Ca3P4 (space group Fdd2, orthorhombic)
functional: r²SCAN
r.m.s. amplitude of vibration of calcium parallel to the a axis at 298 K: 0.098 angstrom
rms displacement u_rms of Ca along [010] at T = 298 K: 0.096 angstrom
u_rms,∥c(Ca, 298 K): 0.097 angstrom
r.m.s. amplitude of vibration of phosphorus parallel to the a axis at 298 K: 0.095 angstrom
rms displacement u_rms of P along [010] at T = 298 K: 0.092 angstrom
u_rms,∥c(P, 298 K): 0.090 angstrom

barium magnesium fluoride (space group Cmc21, orthorhombic)
functional: r²SCAN
r.m.s. amplitude of vibration of fluorine parallel to the a axis at 298 K: 0.110 angstrom
rms displacement u_rms of F along [010] at T = 298 K: 0.125 angstrom
u_rms,∥c(F, 298 K): 0.114 angstrom

NiV2O6 (space group C2/c)
functional: r²SCAN+U
r.m.s. amplitude of vibration of nickel parallel to the a axis at 298 K: 0.079 angstrom
rms displacement u_rms of Ni along [010] at T = 298 K: 0.087 angstrom
u_rms,∥c(Ni, 298 K): 0.088 angstrom
r.m.s. amplitude of vibration of vanadium parallel to the a axis at 298 K: 0.083 angstrom
rms displacement u_rms of V along [010] at T = 298 K: 0.104 angstrom
u_rms,∥c(V, 298 K): 0.079 angstrom

CaGa2As2 (space group R-3m)
functional: r²SCAN
u_rms,∥c(Ca, 298 K): 0.110 angstrom
298 K rms displacement ⟨u_⊥c²⟩^(1/2) of calcium atoms: 0.096 angstrom
u_rms,∥c(Ga, 298 K): 0.091 angstrom
298 K rms displacement ⟨u_⊥c²⟩^(1/2) of gallium atoms: 0.095 angstrom
u_rms,∥c(As, 298 K): 0.092 angstrom
298 K rms displacement ⟨u_⊥c²⟩^(1/2) of arsenic atoms: 0.082 angstrom

Sr8Fe2Ru2O13 (space group C2/m, monoclinic)
functional: r²SCAN+U
r.m.s. amplitude of vibration of strontium parallel to the a axis at 298 K: 0.081 angstrom
rms displacement u_rms of Sr along [010] at T = 298 K: 0.071 angstrom
u_rms,∥c(Sr, 298 K): 0.084 angstrom
r.m.s. amplitude of vibration of iron parallel to the a axis at 298 K: 0.069 angstrom
rms displacement u_rms of Fe along [010] at T = 298 K: 0.068 angstrom
u_rms,∥c(Fe, 298 K): 0.064 angstrom

Na2PtSe2 (space group Cmc21)
functional: r²SCAN
r.m.s. amplitude of vibration of sodium parallel to the a axis at 298 K: 0.161 angstrom
rms displacement u_rms of Na along [010] at T = 298 K: 0.142 angstrom
u_rms,∥c(Na, 298 K): 0.166 angstrom
r.m.s. amplitude of vibration of platinum parallel to the a axis at 298 K: 0.082 angstrom
rms displacement u_rms of Pt along [010] at T = 298 K: 0.107 angstrom
u_rms,∥c(Pt, 298 K): 0.101 angstrom

BaAl(BO3)F2 (space group P-62c)
functional: r²SCAN
u_rms,∥c(O, 298 K): 0.118 angstrom
298 K rms displacement ⟨u_⊥c²⟩^(1/2) of oxygen atoms: 0.077 angstrom
u_rms,∥c(F, 298 K): 0.089 angstrom
298 K rms displacement ⟨u_⊥c²⟩^(1/2) of fluorine atoms: 0.121 angstrom

Sr2Cu2ZrS5 (space group C2/m, monoclinic)
functional: r²SCAN
r.m.s. amplitude of vibration of zirconium parallel to the a axis at 298 K: 0.097 angstrom
rms displacement u_rms of Zr along [010] at T = 298 K: 0.090 angstrom
u_rms,∥c(Zr, 298 K): 0.090 angstrom
r.m.s. amplitude of vibration of sulfur parallel to the a axis at 298 K: 0.093 angstrom
rms displacement u_rms of S along [010] at T = 298 K: 0.089 angstrom
u_rms,∥c(S, 298 K): 0.094 angstrom

Y2CoTiO6 (space group P21/c, monoclinic)
functional: r²SCAN+U
r.m.s. amplitude of vibration of titanium parallel to the a axis at 298 K: 0.063 angstrom
rms displacement u_rms of Ti along [010] at T = 298 K: 0.064 angstrom
u_rms,∥c(Ti, 298 K): 0.063 angstrom
r.m.s. amplitude of vibration of oxygen parallel to the a axis at 298 K: 0.077 angstrom
rms displacement u_rms of O along [010] at T = 298 K: 0.074 angstrom
u_rms,∥c(O, 298 K): 0.079 angstrom

iron indium sulfide (space group I-42m, tetragonal)
functional: r²SCAN+rVV10
u_rms,∥c(Fe, 298 K): 0.104 angstrom
298 K rms displacement ⟨u_⊥c²⟩^(1/2) of iron atoms: 0.126 angstrom
u_rms,∥c(In, 298 K): 0.122 angstrom
298 K rms displacement ⟨u_⊥c²⟩^(1/2) of indium atoms: 0.107 angstrom
u_rms,∥c(S, 298 K): 0.111 angstrom
298 K rms displacement ⟨u_⊥c²⟩^(1/2) of sulfur atoms: 0.118 angstrom

Ba5P2O2 (space group Ima2, orthorhombic)
functional: r²SCAN+rVV10
r.m.s. amplitude of vibration of oxygen parallel to the a axis at 298 K: 0.169 angstrom
rms displacement u_rms of O along [010] at T = 298 K: 0.119 angstrom
u_rms,∥c(O, 298 K): 0.128 angstrom

NiPdGe (space group P4/nmm, tetragonal)
functional: r²SCAN
u_rms,∥c(Ni, 298 K): 0.077 angstrom
298 K rms displacement ⟨u_⊥c²⟩^(1/2) of nickel atoms: 0.072 angstrom
u_rms,∥c(Pd, 298 K): 0.072 angstrom
298 K rms displacement ⟨u_⊥c²⟩^(1/2) of palladium atoms: 0.090 angstrom
u_rms,∥c(Ge, 298 K): 0.066 angstrom
298 K rms displacement ⟨u_⊥c²⟩^(1/2) of germanium atoms: 0.078 angstrom

LiMnFeF6 (space group P321)
functional: r²SCAN+U
u_rms,∥c(F, 298 K): 0.116 angstrom
298 K rms displacement ⟨u_⊥c²⟩^(1/2) of fluorine atoms: 0.110 angstrom

AgAlSiSe4 (space group I-4)
functional: r²SCAN+rVV10
u_rms,∥c(Se, 298 K): 0.112 angstrom
298 K rms displacement ⟨u_⊥c²⟩^(1/2) of selenium atoms: 0.107 angstrom

Ba3Ag2Zn2P4 (space group P-3m1, trigonal)
functional: r²SCAN+rVV10
u_rms,∥c(Ba, 298 K): 0.094 angstrom
298 K rms displacement ⟨u_⊥c²⟩^(1/2) of barium atoms: 0.093 angstrom
u_rms,∥c(Ag, 298 K): 0.104 angstrom
298 K rms displacement ⟨u_⊥c²⟩^(1/2) of silver atoms: 0.093 angstrom
u_rms,∥c(Zn, 298 K): 0.098 angstrom
298 K rms displacement ⟨u_⊥c²⟩^(1/2) of zinc atoms: 0.122 angstrom

Ag3In2(PO4)3 (space group C2/c, monoclinic)
functional: r²SCAN
r.m.s. amplitude of vibration of silver parallel to the a axis at 298 K: 0.133 angstrom
rms displacement u_rms of Ag along [010] at T = 298 K: 0.194 angstrom
u_rms,∥c(Ag, 298 K): 0.142 angstrom
r.m.s. amplitude of vibration of indium parallel to the a axis at 298 K: 0.076 angstrom
rms displacement u_rms of In along [010] at T = 298 K: 0.079 angstrom
u_rms,∥c(In, 298 K): 0.077 angstrom

Cs2NaMnF6 (space group I4/mmm)
functional: r²SCAN+U
u_rms,∥c(F, 298 K): 0.119 angstrom
298 K rms displacement ⟨u_⊥c²⟩^(1/2) of fluorine atoms: 0.124 angstrom

MgZn2S3 (space group Imm2)
functional: r²SCAN
r.m.s. amplitude of vibration of magnesium parallel to the a axis at 298 K: 0.107 angstrom
rms displacement u_rms of Mg along [010] at T = 298 K: 0.106 angstrom
u_rms,∥c(Mg, 298 K): 0.107 angstrom
r.m.s. amplitude of vibration of zinc parallel to the a axis at 298 K: 0.107 angstrom
rms displacement u_rms of Zn along [010] at T = 298 K: 0.105 angstrom
u_rms,∥c(Zn, 298 K): 0.107 angstrom

LaMg2NbN4 (space group Pmn21, orthorhombic)
functional: r²SCAN
r.m.s. amplitude of vibration of lanthanum parallel to the a axis at 298 K: 0.074 angstrom
rms displacement u_rms of La along [010] at T = 298 K: 0.094 angstrom
u_rms,∥c(La, 298 K): 0.087 angstrom
r.m.s. amplitude of vibration of magnesium parallel to the a axis at 298 K: 0.083 angstrom
rms displacement u_rms of Mg along [010] at T = 298 K: 0.080 angstrom
u_rms,∥c(Mg, 298 K): 0.086 angstrom

Sr2AgAuO4 (space group C2/m)
functional: r²SCAN
r.m.s. amplitude of vibration of silver parallel to the a axis at 298 K: 0.092 angstrom
rms displacement u_rms of Ag along [010] at T = 298 K: 0.103 angstrom
u_rms,∥c(Ag, 298 K): 0.137 angstrom
r.m.s. amplitude of vibration of strontium parallel to the a axis at 298 K: 0.085 angstrom
rms displacement u_rms of Sr along [010] at T = 298 K: 0.101 angstrom
u_rms,∥c(Sr, 298 K): 0.090 angstrom

SmAlO3 (space group Pnma)
functional: r²SCAN
r.m.s. amplitude of vibration of oxygen parallel to the a axis at 298 K: 0.071 angstrom
rms displacement u_rms of O along [010] at T = 298 K: 0.068 angstrom
u_rms,∥c(O, 298 K): 0.068 angstrom

BaSm2NiO5 (space group Immm, orthorhombic)
functional: r²SCAN+U
r.m.s. amplitude of vibration of nickel parallel to the a axis at 298 K: 0.052 angstrom
rms displacement u_rms of Ni along [010] at T = 298 K: 0.092 angstrom
u_rms,∥c(Ni, 298 K): 0.079 angstrom
r.m.s. amplitude of vibration of oxygen parallel to the a axis at 298 K: 0.086 angstrom
rms displacement u_rms of O along [010] at T = 298 K: 0.101 angstrom
u_rms,∥c(O, 298 K): 0.084 angstrom

MgV2O5 (space group Cmcm, orthorhombic)
functional: r²SCAN+U
r.m.s. amplitude of vibration of oxygen parallel to the a axis at 298 K: 0.118 angstrom
rms displacement u_rms of O along [010] at T = 298 K: 0.095 angstrom
u_rms,∥c(O, 298 K): 0.087 angstrom

CrPSe3S (space group C2/m, monoclinic)
functional: r²SCAN+rVV10
r.m.s. amplitude of vibration of selenium parallel to the a axis at 298 K: 0.103 angstrom
rms displacement u_rms of Se along [010] at T = 298 K: 0.111 angstrom
u_rms,∥c(Se, 298 K): 0.116 angstrom
r.m.s. amplitude of vibration of sulfur parallel to the a axis at 298 K: 0.081 angstrom
rms displacement u_rms of S along [010] at T = 298 K: 0.097 angstrom
u_rms,∥c(S, 298 K): 0.116 angstrom